Calculated properties

a-Si73C20H7 (ρ = 2.501 g/cm³) was studied in r²SCAN with HSE06's shift (remark: a learned potential made the glass; this method failed a lab check: refractive index), where its refractive index at 633 nm equals 3.863.
Within r²SCAN with HSE06's shift, amorphous 77Ga2O3·23ZnO (remark: a learned potential made the glass) is found to have a refractive index at 633 nm of 1.892.
Within r²SCAN with HSE06's shift, amorphous 42In2O3·47.3SnO2·10.7Ga2O3 (remark: a learned potential made the glass) is found to have a refractive index at 633 nm of 2.100.
amorphous 37.9Ga2O3·23.4In2O3·38.7SnO2 was studied in r²SCAN with HSE06's shift (remark: a learned potential made the glass), where its refractive index at 633 nm equals 2.013.
Within r²SCAN with HSE06's shift, amorphous In49Sn35Si16 oxide (remark: a learned potential made the glass) is found to have a refractive index at 633 nm of 1.971.
amorphous 72ZnO·28SnO2 was studied in r²SCAN with HSE06's shift (remark: a learned potential made the glass), where its refractive index at 633 nm equals 2.066.
a-Si61C39 (ρ = 2.537 g/cm³) was studied in r²SCAN with HSE06's shift (remark: a learned potential made the glass; this method failed a lab check: refractive index), where its refractive index at 633 nm equals 3.309.
amorphous 28.4In2O3·50.7ZnO·20.9Ga2O3 was studied in r²SCAN with HSE06's shift (remark: a learned potential made the glass), where its refractive index at 633 nm equals 2.059.
Within r²SCAN with HSE06's shift, amorphous 56.2In2O3·43.8GeO2 (remark: a learned potential made the glass) is found to have a refractive index at 633 nm of 2.022.
a-B30C40N30 (ρ = 3.587 g/cm³) was studied in r²SCAN with HSE06's shift (remark: a learned potential made the glass; this method failed a lab check: refractive index), where its refractive index at 633 nm equals 2.367.
Within r²SCAN with HSE06's shift, amorphous 62.2ZnO·22In2O3·15.9SnO2 (remark: a learned potential made the glass) is found to have a refractive index at 633 nm of 2.143.
Within r²SCAN with HSE06's shift, amorphous 80ZnO·12SnO2·8HfO2 (remark: a learned potential made the glass) is found to have a refractive index at 633 nm of 2.055.
a-Si46C20N34 (ρ = 2.736 g/cm³) was studied in r²SCAN with HSE06's shift (remark: a learned potential made the glass; this method failed a lab check: refractive index), where its refractive index at 633 nm equals 2.372.
amorphous Si57C25H9O9 at 2.462 g/cm³ was studied in r²SCAN with HSE06's shift (remark: a learned potential made the glass; this method failed a lab check: refractive index), where its refractive index at 633 nm equals 3.043.
Within r²SCAN with HSE06's shift, amorphous 40.8In2O3·50.7SnO2·8.5SiO2 (remark: a learned potential made the glass) is found to have a refractive index at 633 nm of 2.079.
Within r²SCAN with HSE06's shift, amorphous 62.9SnO2·14.3Ga2O3·22.9ZnO (remark: a learned potential made the glass) is found to have a refractive index at 633 nm of 2.038.
amorphous 82.4ZnO·17.6Ga2O3 was studied in r²SCAN with HSE06's shift (remark: a learned potential made the glass), where its refractive index at 633 nm equals 1.987.
Within r²SCAN with HSE06's shift, amorphous 49.3In2O3·34.3SnO2·16.4ZrO2 (remark: a learned potential made the glass) is found to have a refractive index at 633 nm of 2.116.
Within r²SCAN with HSE06's shift, a-Si45C22H33 (ρ = 2.307 g/cm³) (remark: a learned potential made the glass; this method failed a lab check: refractive index) is found to have a refractive index at 633 nm of 3.168.
amorphous 22.7In2O3·36.8SnO2·27SiO2·13.5ZnO was studied in r²SCAN with HSE06's shift (remark: a learned potential made the glass), where its refractive index at 633 nm equals 1.940.
Within r²SCAN with HSE06's shift, amorphous 47.1In2O3·26.5SnO2·19.1ZnO·7.4SiO2 (remark: a learned potential made the glass) is found to have a refractive index at 633 nm of 2.080.
Within r²SCAN with HSE06's shift, amorphous N55Si40H5 at 2.577 g/cm³ (remark: a learned potential made the glass; this method failed a lab check: refractive index) is found to have a refractive index at 633 nm of 1.983.
amorphous 22.2Ga2O3·16.7In2O3·33.3SnO2·27.8ZnO was studied in r²SCAN with HSE06's shift (remark: a learned potential made the glass), where its refractive index at 633 nm equals 2.023.
amorphous 53.5ZnO·27.8GeO2·7In2O3·11.8SnO2 was studied in r²SCAN with HSE06's shift (remark: a learned potential made the glass), where its refractive index at 633 nm equals 1.959.